First-principles data

Q: What does SevenNet-l3i5+D3(BJ) (machine-learned potential) give for monoclinic TCNE (C6N4) (No. 14)?
A: The volume is 15.5 A^3/atom.

Task: estimate the DFT-PBEsol result for tetragonal Fe6AlSn (No. 123).
Answer: volume 12.1 A^3/atom

Q: What does rev-vdW-DF2 give for monoclinic TaW3S4Te4 (No. 6)?
A: The volume is 22.2 A^3/atom.

Task: estimate the DFT-r2SCAN result for Fe6In2SnPb3 (Imm2) (at 6 GPa) (remark: not the ground state).
Answer: volume 18.2 A^3/atom

Task: estimate the PET-OMat-S+D3(BJ) (machine-learned potential) result for Ti5Pt3Ni2Ge5 (C2) (at 5 GPa).
Answer: volume 15.8 A^3/atom

Task: estimate the DFT-r2SCAN result for CuAgAl2Te4 (P1).
Answer: volume 29.2 A^3/atom

Q: What does DFT-PBEsol give for monoclinic Zn2LaAuTe4 (No. 10) (remark: doubtful: the cell's symmetry or starting geometry may have kept it from a lower structure)?
A: The volume is 26.2 A^3/atom.

Q: What does rev-vdW-DF2 give for trigonal SnPd2Te3Se3 (No. 156)?
A: The volume is 24.0 A^3/atom.

Q: What does PET-OMat-S (machine-learned potential) give for tetragonal HfMn2Ni9 (No. 139) (I4/mmm ordered phase, 67% dissimilar pairs)?
A: The volume is 11.8 A^3/atom.

Q: What does SevenNet-l3i5 (machine-learned potential) give for Al7As4Sb3 (R3)?
A: The volume is 26.7 A^3/atom.

Q: What does rev-vdW-DF2 give for monoclinic tritin tetraoxide (Sn3O4) (No. 14) (+0.75% strain applied along the [001] axis)?
A: The volume is 16.8 A^3/atom.

Task: estimate the DFT-PBEsol result for CsAg2AuS2 (C2/c).
Answer: volume 29.6 A^3/atom